First-principles data

Task: estimate the PET-OMat-S+D3(BJ) (machine-learned potential) result for the wurtzite gallium(III) antimonide(101̄0) surface (P6₃mc) (7.6 Å film).
Answer: surface formation energy 0.59 J m⁻²

Task: estimate the PET-MAD-S 1.6 (machine-learned potential) result for the (100) surface of Ag2CuSn (Pmmn) (9.4 Å film).
Answer: surface formation energy 0.80 J m⁻²

Q: What does r2SCAN give for the Mg₂Zn₂S₃Se(112̄0) surface (P3m1) (7.9 Å film)?
A: The surface formation energy is 0.53 J m⁻².

Task: estimate the PBEsol result for the ditantalum pentoxide(010) surface (Cmmm) (13.0 Å film).
Answer: surface formation energy 0.75 J m⁻²

Task: estimate the MACE-MPA-0+D3(BJ) (machine-learned potential) result for the B4 magnesium monoxide(112̄0) surface (6.6 Å film).
Answer: surface formation energy 1.72 J m⁻²
Experimentally, MgO (Fm-3m) has a mean surface energy of 0.957 J/m² (surface free energy, from surface enthalpy and entropy, powder heat capacity calorimetry).

Task: estimate the PBEsol result for the Li₄Cl₃Br(112̄0) surface (R3̄m) (9.3 Å film).
Answer: surface formation energy 0.45 J m⁻²

Task: estimate the PET-OMAD-S (machine-learned potential) result for the B1 lead monoselenide(110) surface (8.7 Å film).
Answer: surface formation energy 0.33 J m⁻²

Task: estimate the PET-OMat-S (machine-learned potential) result for the PdNiGe₂(010) surface (P2₁/m) (7.1 Å film).
Answer: surface formation energy 1.12 J m⁻²

Q: What does PET-MAD-S 1.6 (machine-learned potential) give for the HgZnTe₂(112̄0) surface (R3m) (9.1 Å film)?
A: The surface formation energy is 0.23 J m⁻².

Task: estimate the PBEsol result for the Ti₂Cu(001) surface (I4/mmm) (15.9 Å film).
Answer: surface formation energy 2.77 J m⁻²

Task: estimate the r2SCAN result for the Hg₂Zn₃S₅(112̄0) surface (R3m) (3.9 Å film).
Answer: surface formation energy 0.27 J m⁻²

Task: estimate the PET-MAD-S 1.6 (machine-learned potential) result for the molybdenum monocarbide(110) surface (F4̄3m) (14.8 Å film).
Answer: surface formation energy 1.56 J m⁻²

Q: What does RPBE give for the Hg₄ZnSe₅(112̄0) surface (R3m) (8.5 Å film) (remark: doubtful: it includes the strain energy of another functional's geometry)?
A: The surface formation energy is 0.10 J m⁻².

Q: What does MACE-MPA-0 (machine-learned potential) give for the InBiGaAlSb₄(100) surface (I4̄) (15.9 Å film) (remark: doubtful: the cell's symmetry or starting geometry may have kept it from a lower structure)?
A: The surface formation energy is 0.35 J m⁻².

Task: estimate the PET-MAD-S 1.6 (machine-learned potential) result for the (11-20) surface of Mg3HgSTe3 (P3m1) (11.1 Å film).
Answer: surface formation energy 0.25 J m⁻²

Q: What does LDA give for the molybdenum diphosphide(100) surface (C2/m) (7.4 Å film) (remark: doubtful: it includes the strain energy of another functional's geometry)?
A: The surface formation energy is 1.84 J m⁻².